orthorhombic LiLa₄AuO₈ (No. 65), Hᵢ⁰ center, 28-atom supercell, referenced to the pure elements | PBE+D3 (remark: doubtful: it includes the strain energy of another functional's geometry) | E_form 0.30 eV
orthorhombic PtPd₅Si₃ (No. 38), V_{Pd}⁰ center (site 1 of 3), supercell size: 36 atoms | r2SCAN | mean density of states in a window of roughly ±0.4 eV centred on EF 0.219 states/eV per atom
monoclinic Nb₂W₂S₅TeSe₂ (No. 6) | GFN1-xTB (tight binding) (remark: doubtful: it relaxed to a cell whose proportions differ from the given one's by over 8%) | mean atomic volume 17.3 Å^3/atom
Ga2HfMoO8 (Cm) | r2SCAN (remark: doubtful) | mh* (harmonic average over directions) 3.861 mₑ
trigonal MgZn₃S₂Se₂ (No. 156), (112̄0) slab, 6.0 Å thin film | r2SCAN | ionization potential (IP) 6.23 eV
SiGe (C2/c), (001) surface, 9.6 Å film, hydrogen-capped | r2SCAN | CBM depth below vacuum 3.81 eV
tetragonal CuAgGa₂Se₄ (No. 82) | r2SCAN | calculated largest gap near EF 0.562 eV | calculated HOMO-LUMO gap 0.562 eV
triclinic ScInGa₂N₄ (No. 1) | PBEsol | avg. distance from Sc to its 4 NNs 2.074 Å
TiV4Si3 (I4/mcm), (101) surface, 10.6 Å film | PBE | vacuum work function 4.18 eV
cubic Cd₃Sb₂P₄ (No. 215) | SevenNet-0 (machine-learned potential) | mean atomic volume 27.0 Å^3/atom
orthorhombic CdSb (No. 61), (0 0 1) slab, 8.5 Å thin film | LDA | CBM depth below vacuum 4.00 eV
CoAl2 (I4/mmm) | PBE | mean atomic volume 12.9 Å^3/atom